{"formula": "TiIr3 (10-11) surface", "sg": "#194", "case": "9.6 Å film", "xc": "HISS", "density of states within about 0.2 eV of the Fermi level [states/eV per atom]": 0.413}
{"formula": "Ba3In5", "sg": "#194", "case": "gallium on the indium site (3-fold site), 1 in 20", "xc": "r²SCAN", "substitution energy [eV]": 0.23}